Calculated properties

LAK on r²SCAN geometries run on low-density a-InGaZnO4 (ρ = 4.75 g/cm³), O atom (of a hydroxyl; neighbours In at 2.12 Å (which has 5 O), In at 2.40 Å (5 O); H at 0.979 Å; 0.98 Å from the defect) at interstitial H (charge +1; as a hydroxyl; nearest metals In at 2.6 Å, In at 2.6 Å, In at 3.0 Å, Ga at 3.0 Å and Zn at 3.3 Å) (remark: such values missed their lab check; a learned potential made the glass; the sign means little, as η is near 1) finished: ¹⁷O quadrupole coupling C_Q (eQV_zz/h) = -5.86 MHz, electric field gradient asymmetry parameter = 0.93
r²SCAN+rVV10 run on SiMe4 adsorbed on α-cristobalite SiO2(101) with 4.9 Si-CH3 per nm², coverage 0.61 per nm², intact finished: min. nonbonded d(H···H), adsorbate-surface = 2.23 angstrom